monoclinic Ga2O3, F–vacancy complex (FO–VO), charge +1, on the O site with 3 Ga at 1.84 to 1.94 Å, atom: Ga with 2 O at 1.87 to 1.89 Å, 1 F at 2.05 Å and 1 Ga at 2.49 Å, 1.5 Å from the defect by r2SCAN → ground-state Bader charge of Ga 1.22 e, Δq_Bader(Ga) relative to the pristine bulk -0.69 e
zinc-blende GaAs, As–H complex (As_Ga–H_i), charge +1, atom: Ga with 4 As at 2.44 to 2.50 Å, 4.0 Å from the defect by r2SCAN → ground-state Bader charge of Ga 0.66 e, Δq_Bader(Ga) relative to the pristine bulk -0.01 e
amorphous InGaZnO4 surface at a coverage of 6.9 OH per nm², surface Ga atom (bonded to H and 3 O; 1.0 Å below the adsorbate-free surface's top heavy atom) beside reacted SiH(NMe2)3 (split into C6H18N3Si (on O) and H (on Ga)), coverage = 0.86/nm2 by r²SCAN on r²SCAN+rVV10 geometries (remark: one small patch, and a learned potential made the glass; the surface is metastable, as it has a lower form; other products may be lower) → ground-state Bader charge of Ga 1.64 e, atoms-in-molecules (AIM) charge on Ga with the core vacancy present and its charge counted 2.02 e
wurtzite GaN, As–vacancy complex (AsN–VN), charge state -1 by r2SCAN → Bader charge of one Ga atom 1.4 Å from the defect center 0.88 e, mean Bader charge on 2 Ga atoms at 2.3 Å from the defect centre 1.08 e, Bader charge of one Ga atom 2.5 Å from the defect center 1.40 e, mean Bader charge on 4 N atoms at 2.9 Å from the defect centre -1.61 e, Bader charge of one Ga atom 3.2 Å from the defect center 1.11 e, mean Bader charge on 2 N atoms at 3.4 Å from the defect centre -1.59 e
single Ga atom on unsupported 1H-phase WS2 monolayer with one W atom removed, adatom at its binding site by r²SCAN+rVV10 → net atomic charge of Ga from Bader analysis 1.33 e, Hirshfeld atomic spin moment, Ga 0.09 μB, spin moment of the whole cell (N↑ − N↓) 3 μB, shortest Ga-S distance 2.45 Å, shortest Ga-W distance 3.25 Å
Ga/1H-MoS2 free-standing monolayer with two adjacent top-face S monovacancies (one Ga atom), adsorption geometry, approach from the underside by r²SCAN+rVV10 → net atomic charge of Ga from Bader analysis 0.67 e, Hirshfeld atomic spin moment, Ga 0.00 μB, spin moment of the whole cell (N↑ − N↓) 1 μB, shortest Ga-S distance 2.62 Å
bare C54-phase TiSi2(001), Ga atom (in C4H10Ga; bonded to 2 C, and to 2 Si and 2 Ti of the surface) of reacted GaEt3 (split into C4H10Ga (on Si and Ti) and C2H5 (on Si and Ti)), coverage = 0.64/nm2 by r²SCAN on r²SCAN+rVV10 geometries (remark: the thin slab distorts; the surface is metastable, as it has a lower form; other products may be lower) → ground-state Bader charge of Ga 0.57 e, atoms-in-molecules (AIM) charge on Ga with the core vacancy present and its charge counted 0.40 e, adsorbate's uptake of Bader electrons in response to core ionisation (overstates the charge transfer) 1.07
ZnO (zinc oxide) (P63mc), Ga_Zn at the (0001) I2 stacking fault, charge state +1 by r2SCAN → Bader charge of Ga at the site nearest the fault plane 1.90 e, nearest-neighbor distance of Ga on the site nearest the fault plane 1.87 Å, Bader charge of Ga far from the fault 1.91 e, Ga nearest-neighbour distance far from the fault plane 1.868 Å
bare Si(100) p(2×2) surface with tilted dimers, Ga atom (bonded to 3 Cl, and to Si of the surface) of intact adsorbed GaCl3, coverage = 0.85/nm2 by r²SCAN on r²SCAN+rVV10 geometries (remark: partly dissociated, with a bond stretched by over 18%; at best metastable, as a reacted form is lower; less sure, as electrons probably drifted into a level that the hole pulls down) → atoms-in-molecules (AIM) charge on Ga with the core vacancy present and its charge counted 1.00 e, adsorbate's uptake of Bader electrons in response to core ionisation (overstates the charge transfer) 0.70